formula & symmetry & theory & spectral extent of optical hyperbolicity [eV] & avg. Im ε$_{inter}$ for λ from 800 to 2500 nm \\
\hline
La1 S8 Zr4 & R$\bar{3}$m, #166 & DFT (r2SCAN) & 0.91 & 3.6 \\
Ca1 Yb1 Zn4 & Imm2, #44 & DFT (r2SCAN) & 0.00 & 48 \\
Cr1 Hf1 Ta1 & Imma, #74 & DFT (r2SCAN) & 0.00 & 39 \\
Ca1 In2 Zn1 & Cmcm, #63 & DFT (r2SCAN) & 0.00 & 34 \\
Ga4 Pd1 Rh2 Sr1 & R$\bar{3}$m, #166 & DFT (r2SCAN) & 0.00 & 32 \\
Al4 Pd5 Ta1 & P4/mmm, #123 & DFT (r2SCAN) & 0.00 & 22 \\
Al9 Mg2 Sr3 & Immm, #71 & DFT (r2SCAN) & 0.00 & 31 \\
Mg1 Ni8 Sn4 Sr1 & I422, #97 & DFT (r2SCAN) & 0.00 & 35 \\
Ca2 In8 Zn1 & P4/mmm, #123 & DFT (r2SCAN) & 0.00 & 67 \\
Nb2 Pd1 V1 & P4/mmm, #123 & DFT (r2SCAN) & 0.00 & 47 \\
In1 Mg6 Pd5 & Immm, #71 & DFT (r2SCAN) & 0.00 & 25 \\
Ba1 Sc1 Se2 & R$\bar{3}$m, #166 & r2SCAN+rVV10 & 0.00 & 4.2 \\
SrPd4SnAs2 & P4/mmm & DFT (r2SCAN) & 0.00 & 28 \\
Mg1 Pt7 Si2 & I4/mmm, #139 & DFT (r2SCAN) & 0.00 & 47 \\
Ba2Rh2Ga3 & C2/m & DFT (r2SCAN) & 0.00 & 34 \\
Sc5Co2Au & I4/mcm & DFT (r2SCAN) & 0.00 & 46 \\
As2 Se1 Y3 & P$\bar{3}$m1, #164 & DFT (r2SCAN) & 0.00 & 4.1 \\
Ga3 Rh2 Sr1 & Cmcm, #63 & DFT (r2SCAN) & 0.00 & 41 \\
Sr1 Zn3 & Pmmn, #59 & DFT (r2SCAN) & 0.00 & 31 \\
Ga1 Mg3 Pd2 Y3 & P$\bar{6}$2m, #189 & DFT (r2SCAN) & 0.00 & 36 \\
Al2 Zn5 & P4/mbm, #127 & DFT (r2SCAN) & 0.00 & 75 \\
Ti1 Zr2 & Cmcm, #63 & DFT (r2SCAN) & 0.00 & 57 \\
PrCo2B2C & I4/mmm & DFT (r2SCAN) & 0.06 & 30 \\
Bi3 Pd12 Sb1 & P4/mmm, #123 & DFT (r2SCAN) & 0.00 & 23 \\
Ca2 Cu17 & R$\bar{3}$m, #166 & DFT (r2SCAN) & 0.00 & 35 \\
Ca2 Cu3 Mg2 & C2/m, #12 & DFT (r2SCAN) & 0.00 & 38 \\
Au1 Ca1 Pd1 Sr1 & Amm2, #38 & DFT (r2SCAN) & 0.00 & 18 \\
Pt2 Rh1 Y3 Zn3 & P$\bar{6}$2m, #189 & DFT (r2SCAN) & 0.00 & 44 \\
Ga1 Pd2 Sc2 & C2/c, #15 & DFT (r2SCAN) & 0.00 & 46 \\
La4Pd3Ge & Pmm2 & DFT (r2SCAN) & 0.00 & 30 \\
Al9 Ba1 Ni1 & P6$_3$/mmc, #194 & DFT (r2SCAN) & 0.00 & 61 \\
Ca2 Pt1 Si3 & P6/mmm, #191 & DFT (r2SCAN) & 0.00 & 18 \\